DFT results

According to PBE, zinc-blende GaAs (F-43m) has a ρ_calc of 5.059 g/cc, an average nearest-neighbor distance of 2.489 Å, an a-axis lattice constant of 5.748 Å and a mean distance between the arsenic site and the 4 closest atoms of 2.489 Å. Experimentally, it has a density of 5.3 g/cm³ (zincblende, 300 K) and a = 5.653 Å (zincblende, 300 K).

According to PBEsol, VSi3C4 (No. 156) has a ρ_calc of 3.583 g/cc, an average nearest-neighbor distance of 1.894 Å, an a-axis lattice constant of 3.097 Å, a unit cell dimension c of 20.45 Å and a mean distance between the vanadium site and the 4 closest atoms of 1.932 Å.

According to PBE, In2NP (No. 156) has a ρ_calc of 5.447 g/cc, an average nearest-neighbor distance of 2.316 Å, an a-axis lattice constant of 3.889 Å, a unit cell dimension c of 12.78 Å and an average first-shell bond length around the In site of 2.374 Å.

At the r2SCAN level, cubic perovskite lanthanum orthoferrite shows a ρ_calc of 6.837 g/cc, an average nearest-neighbor distance of 2.107 Å, an a-axis lattice constant of 3.892 Å and a mean distance between the iron site and the 6 closest atoms of 1.946 Å. Experimentally, LaFeO3 (orthorhombic, Pnma) has a density of 6.63 g/cm³.